Computed values

Task: estimate the DFT-r2SCAN result for Sr4Ga2Si5 in #10.
Answer: R(450 nm) 46 %, R(550 nm) 48 %, R(633 nm) 43 % and R(650 nm) 42 %

Task: estimate the r²SCAN+U result for MnScF5 in #15 (remark: elastically unstable).
Answer: calculated density 3.26 g/cm^3

Task: estimate the DFT-r2SCAN result for CuMgSbSe3 in #11.
Answer: C_abs/V of a small sphere in water (400–700 nm) 6.5 μm²/μm³ and C_abs/V of a small sphere in water (700–1350 nm) 2.0 μm²/μm³

Q: What does DFT-r2SCAN give for Nd3Tb(PO4)4 in #8?
A: The energy offset between the first and second valence bands is 0.01 eV.

Q: What does DFT-r2SCAN give for UCrB4 in #55?
A: The average atomic basin volume of uranium from Bader analysis is 16.6 Å³, the average atomic basin volume of chromium from Bader analysis is 9.2 Å³ and the average atomic basin volume of boron from Bader analysis is 8.3 Å³.

Q: What does r²SCAN+rVV10 give for Pb2HgCl4 in #12?
A: The E_hull is 136 meV atom⁻¹, the cohesive energy (E_coh) is 2.86 eV per atom, the calculated density is 5.30 g/cm^3 and the spin-orbit-corrected formation energy per atom is -1.020 eV per atom.

Q: What does r²SCAN+rVV10 shifted to the HSE06 gap give for Rb3Nb6SBr17 in #15?
A: The n (λ = 589 nm, E at 43° to c) is 2.44, the index of refraction for b-polarized light (589 nm) is 2.88 and the 589 nm refractive index along an indicatrix axis inclined at 43° to a is 3.00.

Task: estimate the r²SCAN+SOC result for Rb(UO2)2(C2O4)2(OH)·2H2O in #11.
Answer: magnitude of the valence-band spin splitting 0.00 meV, valence-band spin-splitting coefficient α 0.00 eV Å, conduction-electron spin splitting 0.00 meV and k-linear conduction-band spin-splitting coefficient 0.00 eV Å

Q: What does r²SCAN+U give for SrMn(AsO4)2 in #12?
A: The magnitude of the Mn quadrupole coupling constant is 26.0 MHz, the highest pure quadrupole resonance frequency of manganese is 7.70 MHz, the electric field gradient V_zz at As is -7.34 ×10²¹ V/m², the asymmetry parameter of the electric field gradient at As is 0.05, the magnitude of the As quadrupole coupling constant is 55.2 MHz and the highest pure quadrupole resonance frequency of arsenic is 27.6 MHz.

Q: What does DFT-r2SCAN give for Sr2Rh3IrGe4 in #115?
A: The germanium 4p occupation number per atom is 3.0 and the mean energy of the filled germanium 4p states measured from the Fermi level is -3.63 eV.

Task: estimate the DFT-r2SCAN result for NaSb3F10 in #173.
Answer: electron DOS effective mass 3.4 mₑ, conduction band effective density of states N_c at 300 K 1.6e+20 cm⁻³, energy offset of the second conduction band from the first 0.00 eV, m_h* 6.8 mₑ, hole density-of-states effective mass 9.8 mₑ and N_v at 300 K 7.7e+20 cm⁻³

Task: estimate the r²SCAN+rVV10 result for Tl3Pm2AcTe6 in #12.
Answer: electron m* at 3° relative to the a axis 0.37 mₑ, conduction-band effective mass along b 0.55 mₑ and effective electron mass at 3° to the ab-plane normal 1.9 mₑ